Computed values

gas-phase reaction SiF3(NEt2) → SiHF3 + EtN=CHMe | transition-state theory on PBE0-D3(BJ) (remark: not checked against measurements) | log10 of the high-pressure rate constant in s⁻¹ (200 °C) -18.9 | log10 of the high-pressure rate constant in s⁻¹ (300 °C) -13.3 | log10 of the high-pressure rate constant in s⁻¹ (400 °C) -9.4
gas-phase ligand-exchange reaction InF3 + AlCl3 → InClF2 + AlCl2F | r2SCAN-D4//ωB97X-D3(BJ) (remark: not checked against measurements) | reaction enthalpy at 298 K -83.4 kJ/mol
neutral Y atom interacting with a neutral Pb atom in vacuum, lowest-energy state found, with respect to the isolated atoms | scalar-relativistic CCSD(T) (remark: not checked against measurements; lacks spin-orbit coupling, which matters here) | interaction energy (1.1 Å apart) 189.9 eV | interaction energy (1.2 Å apart) 127.7 eV | interaction energy (1.3 Å apart) 87.25 eV | interaction energy (1.4 Å apart) 60.13 eV | interaction energy (1.5 Å apart) 41.25 eV | interaction energy (1.6 Å apart) 28.16 eV
bixbyite In$_{2}$O$_{3}$ (No. 206), aluminum–hydrogen defect pair (Al$_\text{In}$–H$_\text{i}$), defect charge +1, at the In position coordinated by 6 oxygen atoms at 2.18 Å | r2SCAN (remark: such values missed their lab check) | initial-state O 1s binding-energy shift from the perfect crystal (one atom 3.0 Å from the defect's centre) 0.13 eV | initial-state O 1s binding-energy shift from the perfect crystal (one atom 3.3 Å from the defect's centre) 0.46 eV | initial-state O 1s binding-energy shift from the perfect crystal (one atom 3.7 Å from the defect's centre) 0.33 eV | initial-state O 1s binding-energy shift from the perfect crystal (one atom 3.8 Å from the defect's centre) 0.62 eV | initial-state O 1s binding-energy shift from the perfect crystal (one atom 3.9 Å from the defect's centre) 0.61 eV | initial-state O 1s binding-energy shift from the perfect crystal (one atom 4.3 Å from the defect's centre) 0.46 eV
the gas-phase oxidative addition Ir(acac)(cod) + H2 → IrH2(acac)(cod), acac: acetylacetonate, cod: 1,5-cyclooctadiene | ωB97X-D3(BJ) | Hirshfeld charge on the Ir in the product 0.21 e
wz-AlN with a cation-site Gd concentration of 33.3%, (0001) film, ε$_{xx}$ = ε$_{yy}$ = 0%, single SQS cell (Al$_{32}$Gd$_{16}$N$_{48}$) | PBEsol (remark: the same calculation in r2SCAN+rVV10 missed its lab check) | electromechanical coupling kt² 11.7 %
reaction Ru(PhEt)(chd)* → Ru(cyclo[CH2CHCHCHCHCH])(PhEt)* + H* on Ru(0001) precovered with 1.3 PhEt per nm², 1.59 nm² cell, PhEt: ethylbenzene, chd: 1,3-cyclohexadiene | harmonic transition-state theory on RPBE//rev-vdW-DF2 (remark: may be too fast, as any rise to the separated fragments isn't counted; the reactant is unbound in this method, so this means little) | log10 of the forward rate constant in s⁻¹ (200 °C) 8.1 | log10 of the forward rate constant in s⁻¹ (300 °C) 9.0 | log10 of the forward rate constant in s⁻¹ (400 °C) 9.6
Si2 W1 (No. 139), unsupported 0.68-nm-thick nanosheet with (110) faces, made, slab of 3 atomic layers, ordered O adlayer (5.6 atoms/nm²) on the top surface | r2SCAN | density of states at the Fermi level (per atom of the conductor) 0.671 states/(eV atom)